We ran rev-vdW-DF2 on HCl adsorbed on Mo/Si-terminated tetragonal MoSi2(110) (remark: some starts fell apart, so it may be short-lived) and found that its smallest bond length between Cl of the adsorbate and Mo of the surface is 2.67 Å and its chlorine–hydrogen bond length in the adsorbate is 1.31 Å. When SiMe3Cl adsorbed on bare Mo(110) (coverage 0.89 per nm², intact) is calculated with rev-vdW-DF2 (remark: at best metastable, as a reacted form is lower in r2SCAN+rVV10), the shortest Cl_ads–Mo_surf bond distance is 2.65 Å.